Calculated properties

With r²SCAN+rVV10//rev-vdW-DF2, we obtain for CH2OH adsorbed on Al/Ir-terminated IrAl(110) (remark: the same calculation in rev-vdW-DF2 missed its lab check) a formation energy (against CH4(g), H2O(g) and H2(g)) of 0.72 eV.
With HSE06 ΔSCF on r²SCAN+rVV10 geometries, we obtain for a B atom (bonded to 3 H) of gaseous borane (BH3) (free gas-phase molecule) a core-level B 1s binding energy (from the vacuum level, calibrated to one measured line) of 197.69 eV and a core-level B 1s binding-energy shift (relative to B bonded to 3 Cl in gaseous BCl3) of -2.29 eV.
With r²SCAN+rVV10, we obtain for pristine a-InGaZnO4 after substitution of S for 1.7 O/nm² (1.16 nm² supercell) (remark: from a provisional projection; one patch of a glass that a learned potential made) a mean ICOHP of the intact back bonds to O before the modification (surface Ga bonded to 1 S of the added atoms) of -5.45 eV and a mean ICOHP of the intact back bonds to O after the modification (surface Ga bonded to 1 S of the added atoms) of -5.46 eV.
With harmonic transition-state theory on optB88-vdW//rev-vdW-DF2, we obtain for the reaction Ir(EtCp)(cod)* → Ir(cyclo[C(CHCH3)CHCHCHCH])(cod)* + H* on Ir(111) precovered with 1.2 (EtCp) per nm² (1.61 nm² cell, cod: 1,5-cyclooctadiene) (remark: the same calculation in rev-vdW-DF2 missed its lab check on clean surfaces' barriers; the barrier may be too high, as the path starts above the reactants' lowest state; any barrier to entering the layer is left out; may be too fast, as any rise to the separated fragments isn't counted) a log10 of the reaction probability per collision from the gas (300 °C, if the layer doesn't block it) of -0.4.
With rev-vdW-DF2, we obtain for rocksalt vanadium nitride (Fm-3m) (remark: not checked against measurements; has imaginary modes) a harmonic enthalpy of formation at 298 K (from solid V and N2 gas at 1 bar) of -1.148 eV/atom.
Calculations on H in an interstitial position in germanium (N↑ − N↓ equivalent to 1 μB at q = 0 and 0 μB at q = -1, higher-lying local minimum at q = 0) with DD-r²SCAN (remark: one charge is never the lowest (negative U); from an extrapolated curve; such values missed their lab check) yield a relaxation energy (charge 0, from the geometry of charge -1) of 0.10 eV and a Huang Rhys factor (charge 0, from the geometry of charge -1) of 7.6.
Calculations on C2H2 on Al-terminated Al3Ti(110) with detailed balance with unit sticking on r²SCAN+rVV10//rev-vdW-DF2 (remark: the same calculation in rev-vdW-DF2 missed its lab check on binding energies) yield a log10 of the desorption rate constant in s⁻¹ (200 °C) of -8.2, a log10 of the desorption rate constant in s⁻¹ (300 °C) of -3.8 and a log10 of the desorption rate constant in s⁻¹ (400 °C) of -0.7.
With harmonic transition-state theory on optB88-vdW//rev-vdW-DF2, we obtain for the bond scission of adsorbed Mo(C2H5)F5 that gives Mo(C2H4)F5* and H* on molybdenum (110) (remark: the same calculation in rev-vdW-DF2 missed its lab check on barriers; only an estimate, as no saddle converged; a reactant or product has no intact minimum) a log10 of the backward rate constant in s⁻¹ (300 °C, per site at unit coverages) of 5.9.
With ωB97M-V//ωB97X-D3(BJ), we obtain for gaseous Mo(C4H6)(CO)2 (name: (butadiene)dicarbonylmolybdenum) (remark: not checked against measurements; a ground state's spin is unsure) an adiabatic ionization energy of 6.92 eV.
With ωB97X-D3(BJ), we obtain for gaseous InMe3⁻ (doublet, anion of: trimethylindium (TMIn)) a zero-point energy of 2.814 eV.
Calculations on 2-butyne adsorbed on hydroxylated α-Al2O3(0001), with 15.3 bridging OH per nm² (coverage 0.73 per nm², intact) with r²SCAN+rVV10 yield a shortest nonbonded distance from adsorbate C to surface H of 2.35 Å.
With ωB97M-V//ωB97X-D3(BJ), we obtain for the reaction TaF4(NCO)(g) + e⁻ → TaF4(g) + NCO⁻(g) (remark: not checked against measurements) a thermochemical threshold energy at 0 K of 1.07 eV.
Calculations on randomly placed Si atoms on Al sites in Al (Fm-3m) (12.0 per 100 lattice sites) with DFT-PBEsol yield a root-mean-square displacement of the atoms from their lattice sites of 0.04 Å and a largest principal strain against the perfect crystal at equal volume (in any cell, uncertain by up to 2 points) of 1.5 %.
Calculations on an isolated pair of neutral Pd and Bi atoms (lowest electronic state found, spin-unrestricted) with scalar-relativistic r²SCAN yield an expectation value of S² (1.5 Å apart) of 3.76, an expectation value of S² (1.6 Å apart) of 3.76, an expectation value of S² (1.8 Å apart) of 0.76, an expectation value of S² (2 Å apart) of 0.76, an expectation value of S² (2.2 Å apart) of 0.76 and an expectation value of S² (2.4 Å apart) of 3.76.
With r²SCAN+rVV10, we obtain for bulk tetragonal (P42/nmc) Hf0.5Zr0.5O2 (remark: not checked against measurements) a volume per cation of 33.19 Å³ and an energy relative to the bulk monoclinic (P21/c) phase of 94.9 meV per cation.
Calculations on the reaction Ti-O + H2O → Ti-OH + H-O of one molecule with one Ti-O bond in TiSi2O6 glass (one typical bond, r(Ti–O) = 1.81 Å, CN(attacked Ti) = 4 O, CN(leaving O) = 1 Si + 1 Ti, θ at O = 155° relative to the bond) with PBE0-D3(BJ) on r²SCAN+rVV10 geometries (remark: barely checked against measurements; a learned potential made the glass; other bonds change too; probably about 0.2 eV too low, to judge by coupled cluster on molecules; the search is unsure in glasses with a metal; the attacked bond doesn't fully break) yield an activation barrier (from the molecule's lowest state beside the bond) of 0.76 eV.
Calculations on the reaction O(surface) + 1/2 S2(g) → S(surface) + 1/2 O2(g) on initially bare wurtzite ZnO (10-10) (8.9 nm⁻² O → S) (1.34 nm² supercell) with RPBE//r²SCAN+rVV10 (remark: not checked against measurements; a rebuilt layer, which a real surface needn't reach) yield a mean reaction energy (from zero up to this coverage) of 0.70 eV.
Calculations on the reaction Cl* + H* → HCl(g) (recombinative desorption) at facing atoms of two dimer rows (Si-Cl and Si-H) on otherwise H-covered Si(001)-2×1 (2.36 nm² cell) with ωB97M-V//r²SCAN+rVV10 (remark: not checked against measurements) yield a reaction energy (to the separated products) of 3.54 eV.
With r²SCAN on r²SCAN+rVV10 geometries, we obtain for a Hf atom (bonded to 4 O, and to 2 N of the surface) of intact adsorbed Hf(OMe)4 on amorphous Si3N4 with 4.3 NH2 and 4.3 NH per nm² (coverage 0.86 per nm²) (remark: one small patch, and a learned potential made the glass; the surface is metastable, as it has a lower form) a Bader charge of Hf (ground state) of 2.57 e, a Bader charge of Hf (with the core hole, counting its charge) of 2.68 e and an adsorbate's gain of Bader electrons with the core hole (which overstates the charge transfer) of 0.31.
With PBEsol on rescaled r²SCAN geometries, we obtain for the V_Si–H complex in iridium monosilicide (Pnma) (remark: not checked against measurements) a log10 of the vacancies per host atom needed to trap half of the H (100 °C) of -14.6, a log10 of the vacancies per host atom needed to trap half of the H (400 °C) of -8.0 and a log10 of the vacancies per host atom needed to trap half of the H (800 °C) of -4.9.
With one-shot HSE06 on r²SCAN+rVV10 orbitals and geometries, we obtain for a polar o-phase (Pca21) HfO2 (101) film with 12 layers of metal ions and vacuum on both sides (polar axis along c, clean surfaces) (remark: not checked against measurements; it may have no barrier to the lower form; only metastable; the k-mesh can miss a band edge) an electron affinity (from the bulk band edge, polarization's positive face) of -0.71 eV and an electron affinity (from the bulk band edge, polarization's negative face) of 3.39 eV.
Calculations on a metal-ferroelectric-metal stack of (001)-oriented P4mm BaTiO3 and Rh(001) electrodes at zero bias (16 cation planes thick, ending in TiO2 below and BaO above, fcc Rh strained to fit the film, abrupt single-domain model, polarized toward the top interface) with r²SCAN+rVV10 (remark: the same calculation in HSE06 missed its lab check) yield an electron barrier (interface that the polarization points away from) of 0.44 eV, an electron barrier (interface that the polarization points toward) of 0.79 eV, a hole barrier (interface that the polarization points away from) of 1.79 eV and a hole barrier (interface that the polarization points toward) of 1.44 eV.
With ωB97M-V/C-PCM//B3LYP-D4 with no outer waters and a literature proton hydration energy, we obtain for the aqueous equilibrium [Fe(C3H4N2)(H2O)5]²⁺ ⇌ [Fe(C3H4N2)(OH)(H2O)4]⁺ + H⁺ (ligand, in any protonation state: pyrazole) (remark: the same calculation in ωB97M-V/SMD missed its lab check) a pKa at 25 °C of 4.2.
With DFT (r2SCAN), we obtain for interstitial Al in amorphous Si2N2O (charge q = 0, average of all cells) (remark: a learned potential made the glass; a saddle is unconfirmed; charge or spin leaves the guest in some cells) a Bader charge of Al (at the transition state of migration) of 2.16 e, a net spin moment (at the transition state of migration) of 1 μB, a distance from Al to its nearest atom (at the transition state of migration) of 1.78 Å and a strain energy of the glass (at the transition state of migration) of 8.92 eV.
With transition-state theory on HSE06-D3(BJ)//r²SCAN+rVV10, we obtain for the reaction O-H* + Ru(EtCp)2 → O-Ru(EtCp)* + EtCpH (Ru(EtCp)2 = bis(ethylcyclopentadienyl)ruthenium) at a full inhibitor layer of butylphosphonic acid (bound by BuPO3H2 + OH* → PC4H10O3* + H2O; 4.5 per nm²) on hydroxylated monoclinic ZrO2(-111), with 4.5 bridging OH per nm² (1.33 nm² cell, gas at 10 Pa) (remark: not checked against measurements; from a constrained structure, not a true saddle; the reference layer relaxed to a lower form; with estimated vibrations) a log10 of the rate constant of the reaction from the adsorbed state in s⁻¹ (250 °C) of -86.2.
With r²SCAN+rVV10, we obtain for polar orthorhombic (Pca21) Hf0.5Zr0.5O2 ((111) film, εxx = εyy = +3%, single SQS cell (Hf16Zr16O64)) a mean Born effective charge of Hf of 5.24 e, a mean Born effective charge of Zr of 5.32 e and a mean Born effective charge of O of -2.64 e.
With B3LYP-D4/C-PCM, we obtain for the fourth transition state in the aqueous cleavage of the Ge-O bond of Ge(OH)F2-OGe(OH)3 (a cluster model of GeO2) by OH⁻ (3 further explicit waters, etchant at 1 mol/L, associative path; at this point: Ge-O forms) a Ge-O distance (bond to the leaving group) of 1.838 Å, a magnitude of the imaginary frequency of 90 cm-1, a Ge-O distance (forming bond) of 2.823 Å and an angle between the forming bond and the bond to the leaving group of 95 degrees.
Calculations on adsorbed CH3CO on Al/Rh-terminated RhAl(110) with rev-vdW-DF2 yield a net Bader charge on the adsorbate of -0.55 e, a work function change on adsorption (one adsorbate per 1.01 nm²) of -0.36 eV and a highest harmonic wavenumber of the adsorbate of 3027 cm-1.
With PBEsol (partly with r²SCAN force constants) + T-matrix and Boltzmann transport, we obtain for As on the O site in bixbyite indium(III) oxide (Ia-3) (charge state +1, off-center As, free-carrier scattering neglected, defect concentration 1×10²⁰ cm⁻³) (remark: the same calculation in r2SCAN missed its lab check on dopants that give free carriers) a mean phonon-defect scattering rate from the mass change alone (0.5 THz) of 0.0045 ns⁻¹, a mean phonon-defect scattering rate from the mass change alone (1 THz) of 0.074 ns⁻¹, a mean phonon-defect scattering rate from the mass change alone (1.5 THz) of 0.41 ns⁻¹, a mean phonon-defect scattering rate from the mass change alone (2 THz) of 1.6 ns⁻¹, a mean phonon-defect scattering rate from the mass change alone (3 THz) of 5.5 ns⁻¹ and a mean phonon-defect scattering rate from the mass change alone (4 THz) of 8.9 ns⁻¹.
Calculations on the wet-etch step in which aqueous F⁻ breaks the Ge-Si bond of the SiGe cluster model Ge(SiH3)(OH)2-SiH3 (associative attack at 1 molar etchant, with 3 more water molecules included explicitly) with r²SCAN-D4/SMD//B3LYP-D4 (remark: this method missed its lab check) yield a Gibbs energy of the product complex relative to the separated reactants (25 °C) of 4.5 kJ/mol.
Calculations on CHCCHCC adsorbed on Ru(0001) with rev-vdW-DF2 (remark: this method missed its lab check) yield a formation energy (against CH4(g) and H2(g)) of 5.15 eV.
Calculations on an O atom (bonded to 1 In and 2 Zn at 1.91 to 2.04 Å) in In-Ga-Zn oxide (amorphous, 1:1:2 metal atomic ratio) (undefected host, quenched structure no. 2) with LAK on r²SCAN geometries (remark: such values missed their lab check; a learned potential made the glass) yield a quadrupole coupling C_Q of ¹⁷O of -2.24 MHz.